DFT results

When SrCuPb (space group #194) is calculated with PET-OMAD-S (machine-learned potential) (remark: doubtful: it relaxed to a cell whose proportions differ from the given one's by over 8%), the B<sub>0</sub> is 35 GPa. When AgFe<sub>2</sub>GaTe<sub>4</sub> (space group #1) is calculated with PET-OMat-S (machine-learned potential) (remark: not the ground state), the B<sub>0</sub> is 39 GPa. When VPd<sub>5</sub>Si (space group #123) (at the lattice parameters of TiPd<sub>5</sub>Si) is calculated with DFT-r2SCAN, the B<sub>0</sub> is 177 GPa. We ran DFT-HSE06 on TaCoNiAl<sub>5</sub> (space group #25) and found that its B<sub>0</sub> is 147 GPa. When Hf<sub>2</sub>OsAl<sub>3</sub> (space group #194) is calculated with DFT-r2SCAN, the B<sub>0</sub> is 166 GPa. When Lu<sub>2</sub>AsTe (space group #194) is calculated with DFT-PBEsol, the B<sub>0</sub> is 80 GPa. We ran AM05 on PbO (space group #225) and found that its B<sub>0</sub> is 93 GPa. Experimentally, PbO (phase not stated) has a bulk modulus of 23.1 GPa. When U<sub>3</sub>Os<sub>2</sub>NiAl<sub>3</sub> (space group #189) is calculated with MACE-MPA-0 (machine-learned potential), the B<sub>0</sub> is 133 GPa. When ordered Cd<sub>0.2</sub>Hg<sub>0.8</sub>Se (space group #82) is calculated with Stillinger-Weber (force field), the B<sub>0</sub> is 52 GPa. When Ar (space group #166) is calculated with r2SCAN+D3(BJ), the B<sub>0</sub> is 3 GPa. As measured, Ar (solid, Fm-3m) has a bulk modulus of 2.7 GPa (temperature above 0 K). We ran DFT-PBEsol on KAg<sub>2</sub>TlSe<sub>2</sub> (space group #164) and found that its B<sub>0</sub> is 36 GPa. We ran DFT-PBEsol on Cd<sub>3</sub>S<sub>2</sub>Te (space group #71) and found that its B<sub>0</sub> is 71 GPa. We ran rev-vdW-DF2 on ZnBr<sub>2</sub> (space group #164) and found that its B<sub>0</sub> is 24 GPa. We ran DFT-PBEsol on SrMgSi4 (space group P6/mmm) and found that its B<sub>0</sub> is 58 GPa. When VAu6Cu (space group P4/mmm) is calculated with MACE-MPA-0 (machine-learned potential), the B<sub>0</sub> is 128 GPa. When NiRu<sub>6</sub>Al (space group #123) (at the lattice parameters of NiCu<sub>6</sub>Al) is calculated with DFT-r2SCAN, the B<sub>0</sub> is 509 GPa. We ran MEAM (force field) on CrFe<sub>2</sub>Ni<sub>9</sub> (space group #123) and found that its B<sub>0</sub> is 185 GPa. We ran MACE-MPA-0 (machine-learned potential) on Ta5Mn4Rh (space group P4/mmm) and found that its B<sub>0</sub> is 232 GPa. We ran PET-OMat-S (machine-learned potential) on Mn<sub>5</sub>Mo<sub>2</sub> (space group #139) and found that its B<sub>0</sub> is 141 GPa. We ran GFN1-xTB (tight binding) on ZnCu<sub>7</sub> (space group #225) and found that its B<sub>0</sub> is 62 GPa. When Zr<sub>2</sub>TaC<sub>2</sub> (space group #15) is calculated with DFT-HSE06, the B<sub>0</sub> is 197 GPa. When AlB2-type YB<sub>2</sub> is calculated with PET-OMat-S (machine-learned potential), the B<sub>0</sub> is 150 GPa. When In<sub>2</sub>SnC (space group #194) is calculated with PET-OMAD-S (machine-learned potential), the B<sub>0</sub> is 69 GPa. We ran MEAM (force field) on Mn<sub>3</sub>Ni (space group #223) and found that its B<sub>0</sub> is 145 GPa. When rock salt SnSb (space group #225) is calculated with DFT-PBEsol, the B<sub>0</sub> is 59 GPa. When Sc<sub>3</sub>InO (space group #221) is calculated with vdW-DF2, the B<sub>0</sub> is 88 GPa. We ran DFT-PBEsol on LaPdAl (space group #12) and found that its B<sub>0</sub> is 74 GPa. We ran SevenNet-0 (machine-learned potential) on MnPd<sub>2</sub>PtNi<sub>4</sub> (space group #123) and found that its B<sub>0</sub> is 178 GPa. We ran PET-OMAD-S (machine-learned potential) on ordered In<sub>0.25</sub>Ga<sub>0.75</sub>As<sub>0.75</sub>Sb<sub>0.25</sub> (space group #156) and found that its B<sub>0</sub> is 56 GPa. We ran DFT-HSE06 on 211 MAX phase Zr<sub>2</sub>AlC and found that its B<sub>0</sub> is 135 GPa. When ZnPbTe<sub>2</sub> (space group #123) is calculated with SG4, the B<sub>0</sub> is 51 GPa. We ran SevenNet-0+D3(BJ) (machine-learned potential) on C5H4F2OS2 (space group C2/c) and found that its B<sub>0</sub> is 11 GPa.